crystal & system & method & remark & average length of the intact Mo–S back bonds before surface modification (lifted surface Mo bonded to 5 added F) [Å] & mean bond length after surface treatment for the retained back bonds to sulfur of a lifted surface molybdenum atom binding 5 added F [Å] \\
\hline
monolayer MoS2, after adsorbing 8.6 F per nm² & 1.40 nm² cell & r2SCAN+rVV10 & a rebuilt layer, which a real surface needn't reach & 2.403 & 2.480 \\